TiNiAl (Amm2, #38), +2% uniaxial strain along [010] / DFT (LDA) / magnetization M 0.1 μ_B/atom
In2AlGaP3As (Cm, #8) / HSE06+D3(BJ)-ATM / calculated minimum vertical band gap 1.657 eV